First-principles data

compound, case, theory, remark, mean partial charge from Bader analysis on the silicon attached to it before momentum transfer [e]
Cl-passivated 2×1 Si(100) surface with each dimer atom capped by a single Cl, "recoil ejection of Cl from the surface, kick 25° from the outward normal at a random open azimuth to the Cl atom, which has 1 Cl-Si bond to the surface and is outermost, 1.18 nm² cell at 0 K", r2SCAN meta-GGA, Bader's method divides the host's own bonds unreliably, 0.67